Simulation summary

We ran rev-vdW-DF2 on the elementary step Ru(CH₃)Cl(CO)₃* + H* → RuCl(CO)₃* + CH₄* on Ru(0001) (remark: a much lower path may exist) and found that its Ru-C distance in the transition state (breaking bond) is 2.31 Å, its C-H distance in the transition state (forming bond) is 1.56 Å, its magnitude of the transition state's imaginary frequency (rigid slab) is 848 cm-1, its net Bader charge on the adsorbate in the transition state is -0.92 e and its zero-point correction to the forward barrier is 0.01 eV.